BaPd₉Ge₂ in I4₁/amd, #141 by r2SCAN → calculated energy band gap 0.0 eV
C₁₀H₈Cl₂O₄ in P1̄, #2 by HSE06 → calculated energy band gap 4.3 eV
Ti₂IrPd₂PtAl₂ in P4̄m2, #115 by r2SCAN → calculated energy band gap 0.0 eV
CsLiMgS₂ in C2/m, #12 by HSE06 → calculated energy band gap 4.3 eV